Simulation summary

crystal	symmetry	case	theory	remark	result	observed
CaTlSCl	R3m, no. 160	nanosheet, 1L	TASK	doubtful	electron affinity 3.12 eV	-
LaCuS2	P2_1/c, no. 14	I replacing S (3-fold site), 1 of 16 replaced	r2SCAN+D3(BJ)-ATM	-	calculated widest gap near the Fermi level 1.212 eV; calculated gap between filled and empty levels 0.000 eV	-
Ba8Pd4Te3S	C2/m, no. 12	-	r²SCAN	-	formation energy -1.25 eV/atom	-
SrPtIn	P-62m	-	PBEsol	-	volume 23.7 Å³/atom	-
(100) K2PtAs2 surface	Cmcm, no. 63	12.6 Å slab	HISS	-	ionization potential 2.80 eV	-
(100) CaMg2Cu4 surface	I4/mmm, no. 139	9.9 Å slab	r2SCAN+rVV10	doubtful	density of states within about 0.2 eV of the Fermi level 0.428 states/eV per atom	-
Ti2VMo5N4	Pmm2, no. 25	neutral interstitial N, 24-atom supercell	r²SCAN	-	largest shift of a host atom 0.156 Å	-
CaPdNi2	R-3m, no. 166	neutral Ni vacancy defect, 36-atom simulation cell, with respect to the elemental phases	MACE-MPA-0 (machine-learned potential)	-	formation energy 1.03 eV	-
Hf3ZrFe4	P4/mmm, no. 123	-	PBEsol	-	bulk modulus 185 GPa	-
WCr2	-	(001)-oriented slab, ≈13-Å-thick layer	LDA	-	magnetic moment 0.34 μB/atom	-
Bi3Se3O	P63/m	F substituting for O, 1 in 4	HSE06	doubtful	density of states within about 0.4 eV of the Fermi level 0.324 states/eV per atom	-
(100) In4AlPAs4 surface	I-4m2, no. 119	4.2 Å slab	HISS	-	electron affinity 3.38 eV	-
Cd8S6SeTe	R3m, no. 160	neutral Cd vacancy defect (site 5 of 8), 48-atom simulation cell, with respect to the elemental phases	PET-MAD-S 1.6 (machine-learned potential)	-	formation energy 4.10 eV	-
(100) Pd7Cu5 surface	C2/m, no. 12	3.6 Å slab	HSE12s	-	work function 4.65 eV	-
Zr2Sn2S7Se	Pm	sheet, 1 layer	rVV10	-	hole mass (harmonic mean over directions) 0.400 m_e	-
magnesium orthogermanate	R-3, no. 148	neutral Mg vacancy defect (site 1 of 2), 42-atom simulation cell, with respect to the elemental phases	PET-OMat-S+D3(BJ) (machine-learned potential)	-	formation energy 9.33 eV	-
(11-20) PdCuSn2 surface	P-3m1, no. 164	4.1 Å slab	N12	doubtful: it includes the strain energy of another functional's geometry	surface energy 0.92 J/m2	-
Au4InSnSb2	Fmmm, no. 69	-	r²SCAN	-	calculated band gap 0.00 eV	-
ZrFe4Al8	I4/mmm	neutral Al vacancy (14-fold site), 26-atom cell	PBEsol	-	mean outward shift of the defect site's first shell of neighbours -0.020 Å; largest shift of a host atom 0.169 Å	-
In2Ga4P5As	R3	-	HSE06	-	calculated widest gap near the Fermi level 1.690 eV; calculated gap between filled and empty levels 1.690 eV	-
perovskite YGaO3	-	-	MACE-MPA-0+D3(BJ) (machine-learned potential)	-	bulk modulus 188 GPa	-
zinc metatitanate	Cmc2_1, no. 36	-	rigid-ion Morse (force field)	doubtful: it relaxed to a cell whose proportions differ from the given one's by over 8%; without LO-TO splitting	highest zone-center phonon 844 cm-1	-
MgAlGaS2Se2	P1, no. 1	-	LDA	-	calculated band gap 2.25 eV	-
rhombohedral barium metatitanate	-	Rb replacing Ba, 1 of 9 replaced	HSE06	-	calculated widest gap near the Fermi level 3.778 eV; calculated gap between filled and empty levels 0.000 eV; largest spin moment on one atom 0.051 μB	BaTiO3 (P4mm): band gap = 3.3 eV (n-type)